Relaxed structures from a DFT study of a recoiling W atom in WS2; 2H polytype, bonded to 6 S, 150-atom cell at 0 K, at r2SCAN+rVV10's lattice, 36° from pointing at a bonded neighbour, on a line that passes 0.9 Å from the W atom 3.0 Å ahead

They can include metastable forms, forms that only their symmetry keeps from distorting, and reference structures, such as a clean host or a free molecule. Many lattices were held, and may come from another functional. Learned potentials proposed many of the starting structures, and made any amorphous part.

A supercell after a recoil (100 S and 50 W atoms), relaxed in r2SCAN:
150
Lattice="6.3462 5.4959 -12.4532 1.5865 8.2439 12.4532 15.8654 0 0" pbc="T T T"
S 14.074 6.411 -10.86
S 10.907 6.415 -10.844
S 17.249 6.417 -10.821
S 7.698 6.442 -10.684
S 20.505 6.47 -10.562
W 7.756 4.562 -9.261
W 10.912 4.577 -9.28
W 14.072 4.58 -9.294
W 17.226 4.575 -9.266
W 9.358 7.33 -9.283
W 12.5 7.331 -9.295
W 15.642 7.333 -9.289
W 20.379 4.564 -9.221
W 18.792 7.303 -9.238
S 6.147 3.633 -7.696
S 9.353 3.619 -7.716
S 18.778 3.602 -7.699
S 12.495 3.659 -7.729
S 15.639 3.656 -7.722
S 10.953 6.41 -7.72
S 14.068 6.412 -7.732
S 17.167 6.404 -7.7
S 8.001 6.261 -7.52
S 20.05 6.2 -7.382
W 6.101 7.298 -7.025
S 6.097 7.286 -4.677
S 4.53 4.541 -4.605
S 7.718 4.543 -4.618
S 10.895 4.562 -4.61
S 14.062 4.566 -4.599
S 17.226 4.565 -4.599
S 9.321 7.317 -4.622
S 12.482 7.316 -4.607
S 15.639 7.315 -4.599
S 18.789 7.319 -4.603
S 7.723 10.078 -4.63
S 10.89 10.067 -4.615
S 14.058 10.064 -4.609
S 17.224 10.065 -4.608
S 20.386 10.077 -4.623
W 9.303 3.647 -3.053
W 4.513 6.38 -3.063
W 7.727 6.388 -3.086
W 10.891 6.399 -3.054
W 9.296 9.147 -3.063
W 18.815 9.148 -3.05
W 6.127 9.162 -3.091
W 2.947 3.645 -3.039
W 6.126 3.65 -3.048
W 12.475 3.649 -3.042
W 15.644 3.649 -3.037
W 14.058 6.397 -3.039
W 17.223 6.397 -3.038
W 12.472 9.148 -3.048
W 15.642 9.149 -3.043
S 6.127 7.315 -1.552
S 2.948 1.812 -1.479
S 6.126 1.82 -1.488
S 9.299 1.82 -1.49
S 12.476 1.815 -1.482
S 15.641 1.814 -1.478
S 4.538 4.567 -1.485
S 7.717 4.577 -1.499
S 10.885 4.568 -1.488
S 14.058 4.564 -1.475
S 17.228 4.564 -1.474
S 9.291 7.311 -1.506
S 12.468 7.316 -1.486
S 15.64 7.318 -1.478
S 18.818 7.315 -1.487
S 7.702 10.06 -1.509
S 10.876 10.063 -1.495
S 14.055 10.067 -1.485
S 17.234 10.066 -1.488
S 20.417 10.06 -1.506
S 12.516 3.629 1.636
S 2.956 3.651 1.613
S 6.143 3.667 1.589
S 9.322 3.666 1.593
S 4.559 6.415 1.586
S 7.728 6.417 1.586
S 10.901 6.408 1.588
S 14.067 6.432 1.599
S 17.254 6.431 1.591
S 6.144 9.173 1.597
S 9.304 9.171 1.594
S 12.483 9.169 1.59
S 15.657 9.172 1.591
S 18.83 9.173 1.589
S 10.894 11.912 1.622
S 14.072 11.914 1.598
S 17.247 11.916 1.601
S 20.428 11.922 1.639
S 15.661 3.694 1.67
S 7.715 11.962 1.657
W 7.73 4.584 3.148
W 17.275 4.629 3.149
W 6.141 7.333 3.148
W 9.314 7.332 3.148
W 18.839 7.347 3.149
W 4.564 4.588 3.155
W 10.9 4.585 3.161
W 14.066 4.63 3.151
W 12.477 7.346 3.153
W 15.661 7.35 3.156
W 7.726 10.077 3.172
W 10.901 10.065 3.161
W 14.071 10.081 3.154
W 17.24 10.083 3.155
W 20.411 10.065 3.164
S 2.991 3.688 4.721
S 6.151 3.675 4.712
S 9.307 3.677 4.715
S 12.475 3.69 4.733
S 4.561 6.423 4.709
S 7.727 6.416 4.706
S 10.893 6.421 4.714
S 14.057 6.468 4.717
S 17.267 6.466 4.715
S 6.137 9.148 4.719
S 9.314 9.148 4.72
S 12.487 9.163 4.718
S 15.656 9.173 4.718
S 18.823 9.161 4.717
S 15.667 3.93 4.818
S 2.955 7.324 7.84
S 6.124 7.317 7.844
S 9.297 7.315 7.844
S 12.468 7.321 7.842
S 15.644 7.324 7.835
S 7.71 10.06 7.845
S 10.888 10.058 7.843
S 14.06 10.065 7.846
S 17.231 10.067 7.848
S 4.535 10.061 7.851
W 1.366 6.404 9.394
W 4.535 6.401 9.402
W 7.71 6.399 9.405
W 10.886 6.401 9.404
W 14.059 6.404 9.396
W 2.948 9.147 9.409
W 6.123 9.146 9.408
W 9.299 9.147 9.404
W 12.475 9.148 9.406
W 15.646 9.148 9.405
S 2.947 7.314 10.965
S 6.121 7.314 10.965
S 9.298 7.316 10.963
S 12.477 7.315 10.962
S 15.646 7.315 10.963
